Simulation summary

According to transition-state theory on HSE06-D3(BJ)//r2SCAN+rVV10, the reaction BCl3(g) → BCl2* + Cl* (dissociative adsorption) at two bonded surface atoms (bare Si and bare Si) on otherwise H-covered Si(110) (1.25 nm² cell) (remark: r2SCAN+rVV10 missed its lab check on barriers; a barrierless path may exist) has a log10 of the rate of crossing the barrier in s⁻¹ (from the gas at 1 Torr, per free site, 400 °C) of 4.6, a log10 of the rate of crossing the barrier in s⁻¹ (from the gas at 1 Torr, per free site, 600 °C) of 4.1, a log10 of the rate of crossing the barrier in s⁻¹ (from the gas at 1 Torr, per free site, 800 °C) of 3.8, a log10 of the rate of crossing the barrier in s⁻¹ (from the gas at 1 Torr, per free site, 1000 °C) of 3.6, a log10 of the rate constant of crossing the barrier in s⁻¹ (from the adsorbed state, 400 °C) of 11.8 and a log10 of the rate constant of crossing the barrier in s⁻¹ (from the adsorbed state, 600 °C) of 11.9.